Computed values

crystal & theory & remark & result \\
\hline
one C atom on free-standing graphene with a divacancy rebuilt as three pentagons and three heptagons & HSE06-D3(BJ) on r²SCAN+rVV10 geometries & r2SCAN+rVV10 missed the one such barrier measured; bonds of the sheet break open; may not be converged; changing places with one of the sheet's atoms may be far easier; partly strain, at r2SCAN+rVV10's lattice constant & energy of the penetration transition state with respect to the isolated atom -4.30 eV; saddle-point energy for passage through the sheet, relative to the pristine-sheet adatom -3.33 eV \\
one Br atom on free-standing graphene with an N-substituted divacancy (4 rim atoms replaced) & HSE06-D3(BJ) on r²SCAN+rVV10 geometries & r2SCAN+rVV10 missed the one such barrier measured; partly strain, at r2SCAN+rVV10's lattice constant & energy of the penetration transition state with respect to the isolated atom 3.10 eV; saddle-point energy for passage through the sheet, referenced to ½ Br$_{2}$ 4.25 eV; saddle-point energy for passage through the sheet, relative to the pristine-sheet adatom 3.68 eV \\
single Sc atom on suspended graphene with a hexavacancy (one C6 ring missing) whose 6 rim atoms are each saturated with one F & rev-vdW-DF2 on r²SCAN+rVV10 geometries & the same calculation in r2SCAN+rVV10 missed its lab check & transition-state energy relative to the isolated atom, for passage through the sheet -1.99 eV; saddle-point energy for permeation through the sheet, relative to an adatom on the pristine sheet -0.44 eV \\
lone Br atom on free-standing 2D h-BN with a 6-atom ring vacancy, the pore rim of 6 atoms each carrying one H & rev-vdW-DF2 on r²SCAN+rVV10 geometries & r2SCAN+rVV10 missed the one such barrier measured; partly strain, at r2SCAN+rVV10's lattice constant & energy of the penetration transition state with respect to the isolated atom 0.54 eV; saddle-point energy for passage through the sheet, referenced to ½ Br$_{2}$ 1.77 eV; saddle-point energy for passage through the sheet, relative to the pristine-sheet adatom 1.12 eV \\